We ran r2SCAN+rVV10 on benzenethiol adsorbed on amorphous Al2O3 with 7.2 OH per nm² (1.11 nm² cell) (remark: one patch of a glass that a learned potential made; the slab has a lower form) and found that its change in surface dipole moment per simulation cell upon adsorption (positive when its positive end faces outward) is 0.26 e Å, its ΔZPE for adsorption is 0.05 eV and its entropy of adsorption in the harmonic approximation at 250 °C and 1 bar is -180 J/(mol K).
When an O atom (bonded to 2 In and 2 Zn at 2.00 to 2.18 Å) in a-InGaZnO₄ (melt-quench model no. 7, without defects) is calculated with LAK on r2SCAN geometries (remark: such values missed their lab check; a learned potential made the glass; the sign means little, as η is near 1), the ¹⁷O quadrupolar coupling constant C_Q is 3.29 MHz.
When the band of the antisymmetric Si-Cl stretch of Cl bonded to Si (mixed with the skeletal bend at Si bonded to three Cl and O; 2 modes per cell) at the reacting site after the step Hf-O-H* + SiCl4 → Hf-O-SiCl3* + HCl (earlier: HfCl4 binds at O-H and loses Cl as HCl, then H2O replaces the grafted group's Cl with OH, releasing HCl (three times)) on Q³ α-cristobalite SiO₂(101) surface (4.9 SiOH nm⁻²) (cell area 1.6 nm²) is calculated with PBEsol (remark: not checked against measurements; a dipole slope is far from the other methods'; the product may have lower forms), the out-of-plane IR intensity per cell is 77 km/mol.
We ran ωB97M-V//ωB97X-D3(BJ) on dissociative ionization of gas-phase BCl(OH) by electron impact to give B(OH)⁺ + Cl + 2e⁻ (remark: not checked against measurements) and found that its thermodynamic threshold energy at 0 K is 12.75 eV.
We ran r2SCAN+rVV10 on Ge,Ti-codoped polar orthorhombic ZrO₂ (Pca2₁) with 3.12% Ge and 3.12% Ti on the cation sites (unstressed, disorder represented by a single Zr₃₀GeTiO₆₄ quasirandom cell) (remark: not checked against measurements) and found that its calculated VBM–CBM gap (counting any defect levels) is 3.4 eV.
When an In atom (neighbours O at 2.08, 2.13, 2.15, 2.18 and 2.21 Å; H at 1.89 Å; nearest metal Zn at 3.13 Å; 1.89 Å from the defect) at an O vacancy holding one H (charge +1; as H on metal; the missing O was bonded to 4 In; nearest metals In at 2.2 Å, In at 2.3 Å, In at 2.5 Å, In at 2.7 Å and Zn at 2.9 Å) in amorphous oxide of In and Zn in the atomic ratio 5:1 is calculated with r2SCAN ΔSCF (remark: not checked against measurements; a learned potential made the glass; without the cell's charged background, about 0.2 eV higher per unit of positive charge), the XPS chemical shift ΔEb of the In 3d level relative to its mean in the defect-free film is -0.24 eV.
We ran HSE06 on a substitutional Re dopant (ReSi) in diamond cubic Si in Fd-3m (overall spin moment 1 μB when the defect charge is 0, 0 μB when it is -1) (remark: such values missed their lab check) and found that its photoluminescence linewidth at 0 K for recombination of a conduction-band electron with the defect in charge state 0 is 0.11 eV and its emission bandwidth at 0 K for hole capture by a center of charge -1 is 0.11 eV.
When a F interstitial (Fᵢ) in B1 MgO (-1 charge state, 1 × 10²⁰ defects per cm³, excluding phonon scattering by free carriers) is calculated with PBEsol (partly with r2SCAN force constants) + T-matrix and Boltzmann transport (remark: the same calculation in r2SCAN missed its lab check on dopants that give free carriers; the defect's scattering is probably a little low), the mean defect-induced phonon scattering rate at 2 THz is 520 ns⁻¹, the mean defect-induced phonon scattering rate at 3 THz is 560 ns⁻¹, the mean defect-induced phonon scattering rate at 4 THz is 500 ns⁻¹, the mean defect-induced phonon scattering rate at 6 THz is 280 ns⁻¹, the mean defect-induced phonon scattering rate at 8 THz is 150 ns⁻¹ and the mean defect-induced phonon scattering rate at 12 THz is 220 ns⁻¹.
We ran PBEsol (partly with r2SCAN force constants) + T-matrix and Boltzmann transport on As on C's site in 3C-SiC in F-43m (charge +1, no free-carrier scattering, 1e20 defects/cm³) (remark: the same calculation in r2SCAN missed its lab check on dopants that give free carriers; the defect's scattering is probably a little low; may not be converged in the phonon mesh) and found that its phonon thermal conductivity at 300 K with defect-induced force-constant changes but no mass difference is 333 W/mK.
We ran r2SCAN on a vacancy of Sn next to interstitial H in rutile SnO2 in P42/mnm (charge -3, C1 but nearly Cs symmetry, local vibrational mode: the highest of 3 found about its light atoms, mainly a stretch of O-H) (remark: further local modes may be missing) and found that its v = 0 → 1 transition wavenumber in this mode's one-dimensional anharmonic potential is 3313 1/cm, its anharmonic first-overtone frequency is 6435 1/cm, its anharmonic fundamental frequency with H replaced by D is 2450 1/cm, its anharmonicity-corrected H/D isotopic wavenumber ratio is 1.353 and its (ν_anh − ν_harm)/ν_harm is -5.3 %.
When the ReOF + F⁺ + 2e⁻ channel in the electron ionization of gas-phase ReOF₂ is calculated with CCSD(T)//ωB97X-D3(BJ) (remark: not checked against measurements; some of this molecule's thresholds have a large triples correction), the thermodynamic threshold energy at 0 K is 22.73 eV.
We ran scalar-relativistic r2SCAN on an isolated neutral Lu–Hf atom pair (positive sign corresponds to δ+ on Hf, lowest electronic state obtained) and found that its dipole at 1.5 Å internuclear separation is -0.28 D, its dipole at 1.6 Å internuclear separation is -0.45 D, its dipole at 1.8 Å internuclear separation is -0.92 D, its dipole at 2 Å internuclear separation is -1.12 D, its dipole at 2.2 Å internuclear separation is 0.05 D and its dipole at 2.4 Å internuclear separation is -0.29 D.
When a vacuum-separated HfO₂ (010) slab containing 2 cation layers and constructed from the monoclinic structure (space group P21/c) (unpassivated) is calculated with r2SCAN+rVV10 (remark: not checked against measurements; it may have no barrier to the lower form; only metastable; the k-mesh can miss a band edge), the ionization energy averaged over both surfaces is 7.51 eV, the average electron affinity (EA) of the top and bottom surfaces is 3.63 eV and the calculated VBM–CBM gap (counting any surface states) is 3.9 eV.
We ran PBE0-D3(BJ)//ωB97X-D3(BJ) on the electron-induced dipolar dissociation of gaseous CHF=CF into F⁻ and C₂HF⁺ (parent molecule: 1,2-difluorovinyl radical) (remark: not checked against measurements) and found that its thermodynamic threshold energy at 0 K is 10.29 eV.
We ran rev-vdW-DF2 on TiI₄ adsorbed on the Al-terminated (110) surface of γ-TiAl (remark: this method missed its lab check; an adsorbed state has a lower form, perhaps behind a barrier) and found that its E_ads (negative if bound) is -0.99 eV and its energy of formation from Ti(s), HI(g) and H₂(g) is -5.48 eV.
When the gas-phase dissociative ionization e⁻ + GaH3(CO) → GaH2(CO)⁺ + H + 2 e⁻ is calculated with r2SCAN-D4//ωB97X-D3(BJ) (remark: not checked against measurements), the thermodynamic threshold energy at 0 K is 10.04 eV.
We ran transition-state theory on r2SCAN+rVV10 on 1-octanethiol adsorbed on bare Cu(111) (1.48 nm² cell, gas at 10 Pa) and found that its log10 of the equilibrium fractional coverage by the intact molecule at 250 °C, ignoring reactions is -0.1.
When polar orthorhombic (Pca21) ZrO2 with Y on 12.5% of the cation sites and Mo on 6.25% of the cation sites (stress-free, one quasi-random Zr26Y4Mo2O64 cell, uniform polarization reversal through the tetragonal structure) is calculated with LDA (remark: not checked against measurements; probably an upper bound), the energy barrier for polarization reversal is 18.6 meV per formula unit.
We ran rev-vdW-DF2 on an ordered monolayer of the alkyne C8H6 (R-C≡CH → RCC* + ½ H2, R = phenyl) on bare (110)-oriented tungsten surface (4.04 molecules/nm², 2 per cell) (remark: this kind of calculation missed its lab check; such tilts were far too large) and found that its mean θ_tilt (tail axis to surface normal) is 20.5 deg.
When Pt migration by the vacancy mechanism in TiC in Fm-3m (on C's site, paired with a vacancy of C) is calculated with PBEsol on r2SCAN geometries (remark: not checked against measurements), the vacancy–solute binding energy, positive for attraction is 0.31 eV.
When Ir in Fm-3m (under a constant hydrostatic pressure of 4 GPa, in tension along [100], other stresses relaxed, stress and strain counted from the hydrostatic state) is calculated with PBEsol, the true tensile stress at 1% strain is 5.13 GPa, the true tensile stress at 2.5% strain is 12.5 GPa, the true tensile stress at 5% strain is 23.8 GPa, the true tensile stress at 7.5% strain is 33.5 GPa and the true tensile stress at 10% strain is 41.2 GPa.
We ran HSE06 on r2SCAN+rVV10 geometries on rock salt AlN with Zn on 12.5% of the cation sites and compensating vacancies on 4.17% of the N sites (stress-free, one quasi-random Al42Zn6N46 cell) (remark: this method missed its lab check) and found that its calculated VBM–CBM gap (counting any defect levels) is 1.6 eV.
When CH3C(O)O adsorbed on Ru(10-11) is calculated with r2SCAN+rVV10//rev-vdW-DF2 (remark: the same calculation in rev-vdW-DF2 missed its lab check), the formation energy E_f with respect to gaseous CH₄, H₂O and H₂ is 0.94 eV.
When Al diffusion via vacancies in TiTaN₂ in I4₁/amd (ordered-alloy cell, substitutional defect at N as a complex with a N monovacancy) is calculated with r2SCAN (remark: not checked against measurements; activation energies built on it missed their lab check), the migration energy along [010] is 1.60 eV, the upper bound on the migration barrier for three-dimensional diffusion is 1.66 eV and the maximum saddle-point energy of the dopant-moving jumps, with the lowest dopant–vacancy pair as zero is 1.09 eV.
We ran PBE0-D3(BJ)//ωB97X-D3(BJ) on the gas-phase dissociation Ta(NtBu)H3 → Ta(NtBu)H2 + H (remark: not checked against measurements) and found that its bond dissociation energy at 0 K is 3.29 eV.
When gaseous RhI(CO)2 (name: dicarbonyliodorhodium) is calculated with B2GP-PLYP-D3(BJ)//ωB97X-D3(BJ) (remark: not checked against measurements; probably a little low, as the bonds to iodine come out too short), the vertical electron affinity is 2.04 eV and the vertical photodetachment energy of the anion is 3.00 eV.
We ran PBEsol (partly with r2SCAN force constants) + T-matrix and Boltzmann transport on Na on Al's site in wurtzite AlN in P63mc (charge -2, no free-carrier scattering, 1e20 defects/cm³, averaged over directions) (remark: the same calculation in r2SCAN missed its lab check on dopants that give free carriers) and found that its LTC at 300 K with the defect modelled solely by its mass difference ΔM is 308 W/mK.
We ran harmonic transition-state theory on rev-vdW-DF2 on ring ligand detachment from adsorbed Ni(cyclo[CCHCHCHCH]) to form Ni* and cyclo[CCHCHCHCH]* on the mixed Al–Ni termination of NiAl(110) (remark: this method missed its lab check on barriers; no saddle was found on the path) and found that its 200 °C forward rate constant, log10(k/s⁻¹) is 3.7, its 300 °C forward rate constant, log10(k/s⁻¹) is 5.6, its 400 °C forward rate constant, log10(k/s⁻¹) is 6.9 and its log10(k_rev/s⁻¹) at 300 °C, per site at unit coverages is 10.8.
When the reaction AcOH → OAc* + H* (by O-H scission; AcOH = acetic acid) on Co (0001), bare (cell footprint 0.84 nm², gas pressure set to 10 Pa) is calculated with transition-state theory on optB88-vdW//r2SCAN+rVV10 (remark: r2SCAN+rVV10 missed its lab check on sticking probabilities; assumes that the H is carried off), the log10 of the site-normalized net reaction rate in s⁻¹ at 150 °C, with competing channels neglected is 4.3, the log10 of the site-normalized net reaction rate in s⁻¹ at 250 °C, with competing channels neglected is 3.8, the log10 of the site-normalized net reaction rate in s⁻¹ at 350 °C, with competing channels neglected is 3.3 and the log10 of the site-normalized net reaction rate in s⁻¹ at 450 °C, with competing channels neglected is 3.0.
When vacancy-assisted diffusion of substitutional Ni on Ta sites in body-centered cubic Ta (path: the lowest for long-range travel) is calculated with r2SCAN (remark: the same calculation in PBEsol missed its lab check), the lowest principal value of the migration dipole tensor, P_saddle − ⟨P_ground⟩ with the ground state averaged over its orientations (positive when it dilates the lattice) is 1.9 eV, the intermediate principal value of the saddle-point elastic dipole tensor relative to the orientation-averaged ground state (positive = expansive) is 1.9 eV and the max. principal value of the migration dipole tensor, transition state minus orientational average of the ground state (> 0 for expansion) is 5.8 eV.
When the aqueous reaction of the OH⁻ ion with Hf(OH)₃-NHHf(OH)₃ (a model cluster for the oxidised surface of hafnium nitride) that breaks the Hf–N bond (extra explicit H2O: 3, etchant: 1 mol/L, reaction type: hydrolysis) is calculated with LC-ωPBE-D3(BJ)/SMD//B3LYP-D4 (remark: this method missed its lab check; includes the metal's uptake of water; the metal may hold too few waters; forms with a further bridge, which can be much lower, were left out), the ΔGRC relative to isolated reactants (T = 25 °C) is -175.9 kJ/mol, the free energy change from the separate reactants to the Hf-N bond-breaking transition state at 25 °C is -127.7 kJ/mol and the relative Gibbs energy of the post-reaction complex (25 °C, separated reactants as zero) is -200.3 kJ/mol.
We ran r2SCAN on the CsCl-type RuAl(110) / Si-terminated fluorite CoSi2(111) junction (listed from the bottom up, strained by up to 2.1%, each crystal's close-packed rows turned from the last one's by 9°) (remark: this method missed its lab check; an idealized interface; it has moments that may be an artifact) and found that its W_adh for RuAl (bottom)/CoSi₂ (top) is 3.32 J/m^2.